1. pristine (100) surface of TiN, reaction [C6H5N]H* + ZnEt2 → [C6H5N]ZnEt* + C2H6 (ZnEt2 = diethylzinc) at a full inhibitor layer of aniline (bound by aniline → C6H6N* + ½ H2; 4.5 per nm²), less one molecule per cell,, 1.78 nm² cell: optB88-vdW//r2SCAN+rVV10 (remark: not checked against measurements) ETS relative to the separated reactants 0.84 eV, reaction energy from the separated reactants to the separated products -1.33 eV